DFT results

| formula | symmetry | case | method | occupied surface-state energy relative to the VBM [eV] | depth of empty surface states below the conduction band minimum [eV] | isotropic surface stress f (tensile positive) [N/m] |
|---|---|---|---|---|---|---|
| Ba3Ge2B6O16(011) surface | P-1, No. 2 | a half-occupied layer of Ba termination above B | r2SCAN meta-GGA | 0.51 | 0.55 | -0.1 |